* monoclinic ordered Ga0.4Al0.6P in Cm: r2SCAN a-axis lattice constant 12.81 angstrom, b-axis length 3.866 angstrom, c-axis lattice parameter 9.461 angstrom
* zinc-blende Si0.5Ge0.5 in F-43m: LDA compression modulus 86 GPa
* rhombohedral nickel monoaluminide(10-10) surface in R-3m, 3.9 Å thick film: PBEsol calculated band-gap energy 0.00 eV [measured: bulk NiAl (CsCl structure, Pm-3m): band gap = 0 eV (metallic, no gap)]
* trigonal CuCo(10-10) surface in P-3m1, 4.3 Å thick film: PBEsol average distance from each atom to its closest neighbor 2.415 angstrom, film thickness t from the outermost nuclear positions 2.679 angstrom, min. internuclear distance 2.356 angstrom
* trigonal ordered InP0.5As0.5(11-20) surface in P3m1, 4.2 Å thick film: PBEsol ionization potential 5.45 eV
* monoclinic Cu3In2ScO6 in C2/m: PBEsol V/N 13.3 A^3/atom
* lead, (0001) thin film, approximately 12 Å thick, with Sn on the outermost Pb sites: MS2 workfunction 4.22 eV
* monoclinic ordered Ba0.5Sr0.5SO3 in Pm, point defect Bi_S (site 2 of 2), 12.5% Bi substitution: PBE+D3(BJ) (remark: doubtful) net spin magnetisation per cell 1 Bohr magnetons
* tetragonal ordered Sn0.5Si0.5O2(100) surface in I-4, 5.3 Å thick film: PBEsol γ_surf 0.57 J/m2
* MoReW2O8, two-dimensional structure: PBE (remark: doubtful: it includes the strain energy of another functional's geometry) mixing energy relative to isostructural WMoO4 and WReO4 sheets -0.761 meV/atom
* orthorhombic TiGeSi in Fdd2, point defect Zr_Ti, 12.5% Zr substitution: r2SCAN D(E) averaged from about 0.4 eV below to about 0.4 eV above E_F 0.333 states/eV per atom
* monoclinic ordered BiSbSe1.5Te1.5 in Pm: LDA (remark: doubtful: it includes the strain energy of another functional's geometry) E_f -0.22 eV per atom
* alpha-quartz GeO2 in P3121, neutral Ge vacancy, 27-atom cell: r2SCAN calculated max. energy gap near E_F 1.072 eV, calculated ε(lowest unoccupied) − ε(highest occupied) 0.771 eV [measured: undoped GeO2 (hexagonal, quartz type, P3121): band gap = 6.6 eV]
* monoclinic ordered In0.2Al0.8Sb in Cm, point defect V_Al^× (site 4 of 4), supercell of 30 atoms: HSEsol (remark: doubtful: the step to a band edge, which was taken from another method's bands, may not hold here) calculated ε(lowest unoccupied) − ε(highest occupied) 0.000 eV
* monoclinic ordered Ge0.5Si4.5C in Cm, point defect In_Si (site 4 of 9), substituted fraction x = 1/18: optB88-vdW D(E) averaged from about 0.4 eV below to about 0.4 eV above E_F 0.182 states/eV per atom
* trigonal ordered In0.75Ga0.25Te0.25Se0.75 in P3m1, point defect S_Te, substituted fraction x = 1/4: r2SCAN+D3(BJ)-ATM+SOC (remark: doubtful: it includes the strain energy of another functional's geometry) ΔE_sub -0.91 eV
* rhombohedral NaSbSeTe(11-20) surface in R3m, 6.3 Å thick film: PBEsol ionization potential 4.62 eV
* monoclinic GeSi2N4 in Pm, point defect In_Ge (site 1 of 2), substituted fraction x = 1/4: PET-OMat-S (machine-learned potential) ΔE_sub 2.91 eV
* monoclinic indium oxide(100) surface in C2/m, 11.6 Å thick film: PBEsol CBM depth below vacuum 5.70 eV [measured: In2O3 (Ia-3): electron affinity = 4.5 eV]
* tetragonal lithium metathioborate in I-42d: PET-OMAD-S (machine-learned potential) compression modulus 70 GPa
* In2GeSiO7 in Cm, neutral In interstitial, 33-atom cell, from the pure elements: MACE-MPA-0 (machine-learned potential) formation energy 2.63 eV
* orthorhombic Au3La2Sb in Pmm2, point defect V_Au^× (next to 1 Au and 2 Sb), +1% biaxial strain in the (001) plane of the ordered structure, 24-atom supercell, referenced to the pure elements: PET-OMAD-S (machine-learned potential) formation energy 0.79 eV
* rhombohedral NbTiC2(11-20) surface in R-3m, 9.3 Å thick film: PBEsol γ_surf 3.73 J/m2
* rhombohedral NiClI in R3m: HSE03 magnetic moment per atom 0.67 μB per atom
* orthorhombic AlNb3CN3 in Pmm2, point defect B_C, substituted fraction x = 1/4: SevenNet-l3i5 (machine-learned potential) ΔE_sub -0.02 eV
* CdZnSeTe in R3m: revPBE+D3 calculated E_g^dir 0.853 eV
* HfNi2Si2 in I4/mmm, (100) surface, 7.5 Å film: RPBE D(E) averaged from about 0.2 eV below to about 0.2 eV above E_F 0.840 states/eV per atom
* monoclinic Fe6Mn in C2/m: BLYP D(E) averaged from about 0.2 eV below to about 0.2 eV above E_F 0.991 states/eV per atom, DOS spin polarization near E_F 47.74 %, maximum atom-resolved spin moment 2.175 Bohr magnetons
* monoclinic VTiO4 in Cm: PBE V/N 11.8 A^3/atom
* γ-copper(I) iodide(110) surface in F-43m, 6.3 Å thick film: optB86b-vdW+U (remark: doubtful: it includes the strain energy of another functional's geometry) γ_surf 0.26 J/m2
* trigonal ZrPI in P3m1: r2SCAN+rVV10 E_f -1.11 eV per atom
* orthorhombic BaGe5(110) surface in Imma, 6.3 Å thick film: SevenNet-0 (machine-learned potential) γ_surf 0.30 J/m2